DFT results

fluorinated (0001)-oriented alpha-phase Al₂O₃, fluorine areal density 10.2×10¹⁴ cm⁻², ligand transfer F* + Hacac → acac* + HF, which hands acac to a top Al atom (originally bonded to 2 O and 2 F), 1.37 nm² surface cell | r²SCAN+rVV10 (remark: the starting site has a lower form) | O-Al separation at the saddle point (bond formed in the reaction) 2.07 Å | H-F separation at the saddle point (bond formed in the reaction) 1.18 Å | hydrogen-oxygen distance in the transition-state geometry, for the bond that breaks 1.17 Å | fluorine-aluminum distance in the transition-state geometry, for the bond that breaks 1.87 Å | lower bound on the magnitude of the transition-state imaginary frequency 389 cm^-1